Calculations on Pb3Sn2S2Se3 [R3m] with PBEsol (remark: without LO-TO splitting) yield a highest-frequency Γ mode without LO–TO splitting of 218 1/cm.
With HSE06@PBE, we obtain for B1 magnesium telluride (under biaxial strain of +1% in the (001) plane) a calculated band gap of 1.00 eV. As measured, unstrained MgTe (phase not stated) has a band gap of 3.49 eV.
With LDA, we obtain for a sheet of Hf2MoSnS8 a total magnetic moment per atom of 0.00 μ_B/atom.
Calculations on Ge3Si2C [I-4m2] with LDA yield an E_form of 0.39 eV atom⁻¹.